When Re_{Ge} in GeS2 (#122) (site fraction 1/10) is calculated with SOGGA, the calculated widest band gap in the vicinity of the Fermi level is 0.804 eV and the calculated HOMO-LUMO gap is 0.339 eV. Experimentally, undoped GeS2 (phase not stated) has a band gap of 3.4 eV.
When the (110) surface of YScRuAg (P4mm) (7.0 Å film) is calculated with hybrid DFT (HSE06), the electron work function is 3.6 eV.
When Mg_{Nb} in NbO (#221) (site fraction 1/12) is calculated with PET-OMAD-S (machine-learned potential), the substitution energy is 0.2 eV.
We ran r2SCAN+D3(BJ) on HfSeH2 (#166) and found that its harmonic average of the effective mass of holes over crystal directions is 0.586 m0.
We ran hybrid DFT (HSE06) on BaSbO3 (R-3) and found that its V/N is 15 A^3/atom.
We ran DFT (r2SCAN) on a (100)-oriented surface of HfFe4Ge6 (#121) (9.1-Å-thick slab) (remark: doubtful) and found that its largest on-site spin moment is 2.711 μB.
When a (110)-oriented surface of YScZnIn (#216) (5.0-Å-thick slab) is calculated with DFT (r2SCAN), the mean nearest-neighbour distance is 2.913 Å, the slab thickness between the outermost nuclei is 3.251 Å and the min. internuclear distance is 2.819 Å.
When Pt_{Ir} in MgIrZn2 (#139) (site fraction 1/9) is calculated with r2SCAN+rVV10+SOC (remark: doubtful: it includes the strain energy of another functional's geometry), the substitution energy is -0.9 eV.
When a (110) surface slab of IrRhZnSn (around 9 angstroms thick, outermost iridium swapped out for cobalt) is calculated with DFT-PBEsol, the electron work function is 4.8 eV.
We ran WC on Pt substituting for Si in FeSi2 (P4/mmm) (25% Pt) and found that its density of states within about 0.4 eV of the Fermi energy is 0.797 states/eV per atom.
When a (110)-oriented surface of IrSnSe (#14) (8.6-Å-thick slab) is calculated with DFT-PBEsol, the γ_surf is 1.5 J/m2.
We ran hybrid DFT (HSE06) on Nb_{Ta} (site 3 of 3) in VTaC2 (#143) (site fraction 1/9) and found that its density of states within about 0.4 eV of the Fermi energy is 0.346 states/eV per atom.
When W_{Sc} in NiAs-type ScTe (5.56% W doping) is calculated with HSE12s, the density of states within about 0.4 eV of the Fermi energy is 0.564 states/eV per atom.
When a (110)-oriented surface of ZrRuIrAl (#216) (8.8-Å-thick slab) is calculated with HSEsol, the calculated band gap is 0.0 eV.
We ran r2SCAN+D3(BJ) on HfPt2S2Se4 (P3m1) and found that its unit-cell parameter a is 3.675 Å and its lattice parameter c is 16.81 Å.
We ran DFT (r2SCAN) on Ga substituting for Al (next to 8 Al, 2 Cu and 2 Ti) in TiAgCuAl9 (P4mm) (1 in 36) and found that its density of states within about 0.4 eV of the Fermi energy is 0.385 states/eV per atom.
When a (11-20)-oriented surface of In5NP3As (#160) (6.1-Å-thick slab) is calculated with DFT-PBEsol, the γ_surf is 0.6 J/m2.
When a (100)-oriented surface of Ag2TeI4 (#87) (12.0-Å-thick slab) is calculated with HSEsol, the VBM depth below vacuum is 6.8 eV.
We ran r2SCAN+D3(BJ) on a sheet of tetragonal BiOBr (P4/nmm) (3 layers) and found that its E_vac − E_CBM is 4.8 eV.
We ran hybrid DFT (HSE06) on a freestanding sheet of MnSeF (#156) (1-layer-thick film) and found that its magnetic moment is 1.3 μ_B/atom.
When Ti_{Ga} in 2H-CuGaO2 (#194) (site fraction 1/8) is calculated with DFT (LDA) (remark: doubtful: it includes the strain energy of another functional's geometry), the substitution energy is -2.0 eV.
We ran SevenNet-0 (machine-learned potential) on a (010)-oriented surface of Cd2HgZn2S5 (#8) (7.9-Å-thick slab) and found that its γ_surf is 0.3 J/m2.
We ran HSE12 on Ba6FeCoC8 (P-1) (remark: doubtful: it includes the strain energy of another functional's geometry) and found that its energy of mixing ΔE_mix (reference states: Ba3CoC4 and Ba3FeC4, both in space group C2/m) is -35.00 meV atom⁻¹.
We ran DFT (r2SCAN) on neutral Co_{Ru} (8-fold site) in Ru2CoNi2Al3 (#160) (simulation box of 32 atoms) and found that its density of states within about 0.4 eV of the Fermi energy is 0.530 states/eV per atom, its electron spin polarization in an energy window around EF is -38.12 %, its net magnetic moment of the simulation cell (spin only) is 12.24 μB and its largest on-site spin moment is 2.173 μB.
We ran DFT (r2SCAN) on Ga_{Ge} in TiGeN2O (#9) (site fraction 1/6) and found that its substitution energy is 1.4 eV.
We ran DFT (r2SCAN) on neutral Nb_{i} in Nb6Mn3O11 (#164) (simulation box of 40 atoms) (remark: not the ground state; doubtful: the moment doesn't fit the electron count, so bands are partly filled on this k-mesh) and found that its net magnetic moment of the simulation cell (spin only) is 28.62 μB and its largest on-site spin moment is 4.342 μB.
When neutral Sn_{As} in Sn3Sb2As (#139) (30-atom supercell, referenced to the pure elements) is calculated with DFT-PBEsol, the formation energy is 0.2 eV.
We ran r2SCAN+rVV10 on the (100) surface of SrCuCrAs2 (I-4m2) (8.0 Å film) and found that its electron work function is 4.1 eV.
We ran TASK on a (100)-oriented surface of Ga2Al3P5 (#5) (8.6-Å-thick slab) and found that its calculated band gap is 1.2 eV.
When Mg_{Ca} (6-fold site) in Ca4PdO6 (#167) (site fraction 1/16) is calculated with MS-B86bl (remark: doubtful: it includes the strain energy of another functional's geometry), the substitution energy is 0.5 eV.
When a (110)-oriented surface of Ti4CuGa5 (#83) (4.4-Å-thick slab) is calculated with r2SCAN+SOC, the density of states within about 0.2 eV of the Fermi energy is 1.097 states/eV per atom.
We ran hybrid DFT (HSE06) on a (311)-oriented surface of Cu3Au-type PdCu3 (6.6-Å-thick slab) and found that its electron work function is 4.6 eV.